cubic RhFe4Cr (F-43m), +2.25% equibiaxial strain in (001), other strain components zero; PBEsol (remark: doubtful); strain energy 15.22 meV/atom; average of the two in-plane principal stresses (tension taken as positive) 8.986 GPa
stannite ZnCu2SiTe4, uniaxial strain ∥ [110]: +3%, transverse dimensions constant; r2SCAN; strain energy 6.897 meV/atom; σ_uniaxial (tensile > 0) 2.754 GPa
B2 NiMn (Pm-3m), -2% uniaxial strain along [001]; r2SCAN (remark: doubtful); strain energy 2.027 meV/atom
trigonal ordered Hg0.375Zn0.625S0.75Se0.25 (P3m1), +0.8% (0001) biaxial strain; MACE-MPA-0 (machine-learned potential); strain energy 0.839 meV/atom; average of the two in-plane principal stresses (tension taken as positive) 0.712 GPa